Calculated properties

Formula & Symmetry & Theory & Size of the largest magnetic moment inside any protactinium atomic sphere [μ_B] \\
\hline
N2 Pa2 S1 & P-3m1 & DFT-HSE06 & 0.37 \\